Computed values

compound & symmetry & theory & bulk modulus [GPa] \\
\hline
Cd4SbAsI2 & I-4 & PET-MAD-S 1.6 (machine-learned potential) & 28 \\
magnesium niobium oxide MgNb$_2$O$_6$ & C2/m & MACE-MPA-0 (machine-learned potential) & 101 \\
Ta6C5 & C2/m & PBEsol & 289 \\
Mo-W-Ru-Ni compound MoW$_2$Ru$_3$Ni$_6$ & C2/m & PBEsol & 288 \\
cadmium mercury beryllium sulfide Cd$_2$HgBeS$_4$ & Pmm2 & PBEsol & 66 \\
V-Fe-Pt compound VFePt$_2$ & P4/mmm & PET-OMat-S (machine-learned potential) & 131 \\
Zn$_3$Al$_3$SbAs$_2$Se$_3$ & Cm & PBEsol & 63 \\
cobalt ruthenium palladium silicide CoRu$_3$Pd$_4$Si$_4$ & I-42m & PBEsol & 201 \\
Ni$_5$AsTe$_2$ & I4/mmm & rVV10 & 45 \\
Cu2InBSe4 & I-4 & PBEsol & 77 \\
scandium cobalt rhodium silicide ScCoRhSi$_2$ & I-4m2 & SevenNet-l3i5 (machine-learned potential) & 156 \\
zirconium tantalum tungsten silicide ZrTaW$_2$Si$_2$ & Fmm2 & HSE06 & 232 \\